First-principles data

formula, symmetry, method, energy of formation [eV per atom]
SrAu2, Imma, r²SCAN+rVV10, -0.76
Zr2S3, "C2/m, no. 12", r²SCAN, -1.87